DFT results

With LDA, we obtain for GaAl2PSb2(0 1 0) surface (Cm, #8) (6.3 Å film) an ionization potential (IP) of 5.2 eV.
Calculations on a two-dimensional structure of SbSeCl (C2/m, #12) (2 layers) with HSE06+D3 yield an ionization potential (IP) of 6.4 eV.
With LDA, we obtain for Ga4AlSb5(1 0 0) surface (I-4m2, #119) (6.5 Å film) an ionization potential (IP) of 4.8 eV.
Calculations on ScSH(11-20) surface (P-6m2, #187) (5.2 Å film) with TASK yield an ionization potential (IP) of 4.8 eV.
Calculations on the (11-20) surface of HgIn4P4S (R3m) (6.2 Å film) with N12-SX yield an ionization potential (IP) of 5.6 eV.
With PBEsol, we obtain for Rb2AuCl(10-10) surface (R-3m, #166) (5.4 Å film) an ionization potential (IP) of 4.5 eV.
With r2SCAN, we obtain for MgCrF6(11-20) surface (P312, #149) (4.8 Å film) an ionization potential (IP) of 8.5 eV.
Calculations on Ag2CdSiS3Se(0 1 0) surface (Cm, #8) (3.9 Å film) with r²SCAN+rVV10 yield an ionization potential (IP) of 5.8 eV.